Computed values

O-deficient site (V_O) with added F close to the a-ZrO₂/a-Al₂O₃ interface, 1.9 Å from interface 1 on the amorphous Al₂O₃ side; HISS (remark: one site in one model; shallow levels aren't counted); charge state stable throughout the band gap of amorphous ZrO₂ 1 e
defect complex V_O + 2 F near the heterointerface of an amorphous ZrO₂ film on amorphous SiO₂, 1.2 Å from interface 1 on the amorphous ZrO₂ side; HISS (remark: one site in one model; shallow levels aren't counted); charge state stable throughout the band gap of amorphous ZrO₂ 0.00 e